First-principles data

When an O atom (bonded to 2 In and 1 Ga; 3.13 Å from the defect) at an O vacancy (charge +2; the missing O was bonded to 2 In and 1 Ga; nearest metals In at 2.1 Å, Ga at 2.4 Å, In at 2.8 Å, In at 3.1 Å and In at 3.5 Å) in amorphous In-Ga oxide (In:Ga = 3:1) is calculated with LAK on r2SCAN geometries (remark: such values missed their lab check; a learned potential made the glass; includes a lasting rearrangement of the glass), the C_Q(¹⁷O) is 4.16 MHz.